[PBEsol] La3In4Cl (I4/mcm, tetragonal), -4.5% biaxial strain in the (100) plane: average DOS within approximately ±0.4 eV of the Fermi level = 0.432 states/eV per atom, strain energy = 52.16 meV/atom, average in-plane stress (tensile positive) = -7.264 GPa
[LDA] YAu4Al8 (I4/mmm, tetragonal): average DOS within approximately ±0.4 eV of the Fermi level = 0.353 states/eV per atom
[PBEsol] SrLa2Sn3O9 (P-3m1, trigonal), at 2.5 GPa: average DOS within approximately ±0.4 eV of the Fermi level = 0.452 states/eV per atom
[AM05] Ba2Mn2Sb2O (P63/mmc), +1% biaxial strain in the (0001) plane: average DOS within approximately ±0.4 eV of the Fermi level = 0.467 states/eV per atom, spin polarisation of the electronic states near the Fermi level = -47.91 %, largest on-site spin moment = 4.200 μ_B
[PBE+D3(BJ)] NbW3S2Se6 (Pm, monoclinic): average DOS within approximately ±0.4 eV of the Fermi level = 0.259 states/eV per atom
[r2SCAN] MoO2 (Fd-3m, cubic): average DOS within approximately ±0.4 eV of the Fermi level = 0.657 states/eV per atom
[rev-vdW-DF2] Pd2Se3S (Pc, monoclinic), at 2 GPa: average DOS within approximately ±0.4 eV of the Fermi level = 0.561 states/eV per atom
[r²SCAN+rVV10] MoReS4 (P-3m1, trigonal), at 1 GPa: average DOS within approximately ±0.4 eV of the Fermi level = 0.423 states/eV per atom
[PBE+D3(BJ)] SrCa3Si8 (C222, orthorhombic), -3.6% uniaxial strain along [010], other dimensions held: average DOS within approximately ±0.4 eV of the Fermi level = 0.288 states/eV per atom
[r2SCAN] Co2Al5 (P6_3/mmc, hexagonal), +3% biaxial strain in the (0001) plane, other dimensions held: average DOS within approximately ±0.4 eV of the Fermi level = 0.291 states/eV per atom, strain energy = 23.88 meV/atom, average in-plane stress (tensile positive) = 8.934 GPa
[PBEsol] MnP-type NiGe: average DOS within approximately ±0.4 eV of the Fermi level = 0.315 states/eV per atom
[r2SCAN] LiGaIr4O8 (F-43m), on the lattice of LiInIr4O8 (remark: doubtful): average DOS within approximately ±0.4 eV of the Fermi level = 0.245 states/eV per atom
[PBEsol] RuCoAl2 (I4mm): average DOS within approximately ±0.4 eV of the Fermi level = 0.535 states/eV per atom, total energy with respect to the P4/mmm configuration with 33% unlike-atom pairs = -8.066 meV/atom
[PBE] RuNi5Cu2Al8 (Cmmm, orthorhombic): average DOS within approximately ±0.4 eV of the Fermi level = 0.380 states/eV per atom
[SCAN] Ti3NbO8 (P-4m2): average DOS within approximately ±0.4 eV of the Fermi level = 0.353 states/eV per atom, spin polarisation of the electronic states near the Fermi level = 74.13 %, largest on-site spin moment = 0.422 μ_B
[PBE] TaNb3O8 (Cmmm), +0.5% uniaxial strain along [001]: average DOS within approximately ±0.4 eV of the Fermi level = 0.466 states/eV per atom